[DD-PBE0] low-density amorphous InGaZnO4 (5.53 g/cm³) with an O vacancy (remark: a learned potential made the glass; not checked against measurements; some of its traps are shallow in r2SCAN, and may ionise in a larger cell): standard deviation over sites of the Fermi level at which charge states +2 and 0 have equal formation energy = 0.28 eV, standard deviation of the (+2/0) charge transition level over sites, after any downhill hop in each charge state = 0.29 eV, SD over sites of the +2/0 charge transition level, without a site change between charge states = 0.30 eV